{"compound": "monoclinic HfO2", "space_group": "P2_1/c, No. 14", "system": "pair made of a hydrogen interstitial and an oxygen self-interstitial, charge +1, at a 3-fold site of O, C1 symmetry, local vibrational mode: the highest of 4, mainly a stretch of O-H", "method": "r2SCAN", "ν_harm [cm-1]": 3527, "harmonic wavenumber with deuterium substituted for the hydrogen atom of the defect [cm-1]": 2565, "harmonic frequency ω with an O atom 0.97 Å away from the defect's H labeled as ¹⁸O instead of ¹⁶O [cm-1]": 3516}
{"compound": "first transition state in the aqueous cleavage of the Zn-O bond of Zn(OH)(H2O)2-OSn(OH)3 (a cluster model of an oxide of In, Ga, Zn or Sn, such as IGZO or ITO) by HF2⁻", "system": "3 further explicit waters, etchant at 1 mol/L, a path on which the metal first binds the new group; at this point: Zn-F forms", "method": "ωB97M-V/SMD//B3LYP-D4", "Wiberg bond order between the central Zn and the leaving O": 0.18, "charge of the central Zn in Knizia's intrinsic atomic orbital scheme [e]": 1.57, "charge of the departing O atom in the intrinsic atomic orbital basis [e]": -1.00, "Zn-F WBO (bond being formed)": 0.04}
{"compound": "Cr_S defect in a free-standing 2H-MoS2 monolayer", "method": "HSE06", "remark": "such sites, shapes and spins missed their lab check", "spin magnetic moment per supercell, charge state +1 [μ_B]": 5, "shortest Cr–Mo bond length, charge state +1 [angstrom]": 2.88, "net atomic charge of Cr from Bader analysis, charge state +1 [e]": 0.75, "shortest Cr–Mo bond length, charge state 0 [angstrom]": 2.77, "net atomic charge of Cr from Bader analysis, charge state 0 [e]": 0.73, "shortest Cr–Mo bond length, charge state -1 [angstrom]": 2.74}
{"compound": "B32 LiIn", "system": "structure optimized with r2SCAN", "method": "r²SCAN+SOC + Boltzmann transport with a constant mean free path", "remark": "not checked against measurements; the lattice has imaginary phonons at 295 K in one or more functionals", "three-axis-averaged transverse orbital Δρ/ρ(0) at Bℓ = 100 T nm (ℓ the mean free path) [%]": 4.2, "three-axis-averaged transverse orbital Δρ/ρ(0) at Bℓ = 1000 T nm (ℓ the mean free path) [%]": 140, "longitudinal orbital MR (three-axis average, field × mean free path = 100 T nm) [%]": 2.5, "longitudinal orbital MR (three-axis average, field × mean free path = 1000 T nm) [%]": 58}